Calculated properties

Hf4NbCN4 in R3m was studied in r²SCAN, where its electronic DOS in a window of about ±0.2 eV centered on the Fermi energy equals 0.299 states/eV per atom.
Within r²SCAN, Co2Ni3Pd3 in P2/m (+1% uniaxial strain parallel to [010]) is found to have an electronic DOS in a window of about ±0.2 eV centered on the Fermi energy of 0.980 states/eV per atom, a spin polarization near E_F of -73.05 % and a maximum local spin moment of 2.044 μB.
An atomically thin sheet of MgB12 was studied in PBEsol (remark: doubtful), where its electronic DOS in a window of about ±0.2 eV centered on the Fermi energy equals 0.518 states/eV per atom.
La4PdAg3 in Pmm2 (under biaxial strain of +0.75% in the (001) plane) was studied in HISS+SOC, where its electronic DOS in a window of about ±0.2 eV centered on the Fermi energy equals 0.715 states/eV per atom, its strain energy equals 0.533 meV per atom and its half-trace of the in-plane stress tensor (compression negative) equals 0.364 GPa.
VTe2 in P63mc (at a pressure of 1 GPa) was studied in rev-vdW-DF2, where its electronic DOS in a window of about ±0.2 eV centered on the Fermi energy equals 0.691 states/eV per atom, its spin polarization near E_F equals -0.93 % and its element-resolved orbital moment for the most magnetic element equals -0.012 μB.
RhNi6Cu in P4/mmm was studied in optPBE-vdW, where its electronic DOS in a window of about ±0.2 eV centered on the Fermi energy equals 1.321 states/eV per atom, its spin polarization near E_F equals -47.58 % and its maximum local spin moment equals 0.703 μB.
Zr5Tl in P-62m was studied in AM05, where its electronic DOS in a window of about ±0.2 eV centered on the Fermi energy equals 0.891 states/eV per atom.
Within PBEsol, LaPdAl in P-6m2 is found to have an electronic DOS in a window of about ±0.2 eV centered on the Fermi energy of 0.879 states/eV per atom and a ⟨v_F⟩ of 4.109 10⁵ m/s.
Within LDA, MnTaNb in P3m1 is found to have an electronic DOS in a window of about ±0.2 eV centered on the Fermi energy of 0.739 states/eV per atom and a ⟨v_F⟩ of 4.475 10⁵ m/s.
ZnPbTi4N2 in P-6m2 was studied in HSE06, where its electronic DOS in a window of about ±0.2 eV centered on the Fermi energy equals 0.430 states/eV per atom.
TiSnS2Se2 in Cm (-0.8% uniaxial strain parallel to [010]) was studied in r2SCAN+D3(BJ), where its electronic DOS in a window of about ±0.2 eV centered on the Fermi energy equals 0.189 states/eV per atom, its strain energy equals 0.370 meV per atom and its uniaxial stress (+ tensile, − compressive) equals -0.721 GPa.
Within HSE12s+SOC, CaIrGaSn in Cmc21 (at a pressure of 2 GPa) is found to have an electronic DOS in a window of about ±0.2 eV centered on the Fermi energy of 0.383 states/eV per atom.
La2NiVO6 in R-3 (at a pressure of 3 GPa) was studied in r2SCAN+rVV10 (remark: doubtful: the run may have ended in a false, metastable or unconverged electronic or spin state), where its electronic DOS in a window of about ±0.2 eV centered on the Fermi energy equals 0.465 states/eV per atom and its spin polarization near E_F equals -100 %.
Mn5Ni in Amm2 (+3% uniaxial strain along [010], other dimensions held) was studied in optB88-vdW, where its electronic DOS in a window of about ±0.2 eV centered on the Fermi energy equals 1.385 states/eV per atom.
Within HSE06, Cu4NiCd in P4/mmm is found to have an electronic DOS in a window of about ±0.2 eV centered on the Fermi energy of 0.237 states/eV per atom.
Lu3InC in Pm-3m was studied in WC, where its electronic DOS in a window of about ±0.2 eV centered on the Fermi energy equals 0.133 states/eV per atom.